DFT results

SrCaLa2Ag2Se6 (Pm, No. 6)
functional: r2SCAN0
theoretical band gap: 2.89 eV

K2ZrTiO6 (Cm), +1.6% uniaxial strain along [100], other dimensions held
functional: G0W0+BSE
binding energy of the lowest direct exciton: 1.011 eV
energy of the lowest bright exciton: 3.537 eV
refractive index at 589 nm with excitons: 2.015

ZrCo2Sb2 (P-3m1, No. 164), at 6 gigapascals
functional: DFT-r2SCAN
density of states within about 0.2 eV of the Fermi level: 0.662 states/eV per atom

Sr2ZnPBi (P2_1/m, No. 11)
functional: DFT (LDA)
remark: doubtful: the gap is so narrow that the bands may be inverted
electron effective mass: 0.44 m_e